DFT results

With the study of a defect (r²SCAN, against HSE06's band edges), we obtain for a nickel dopant on a copper site in monoclinic Cu10Hg3Zn2Sn5S20 (space group C2, No. 5) an E_form (mid-gap Fermi level, growth conditions favoring the defect) of 0.80 eV.
With r²SCAN+rVV10, we obtain for trigonal Zn5Te4Se (space group P3m1, No. 156) an atomic volume of 27.1 Å³/atom.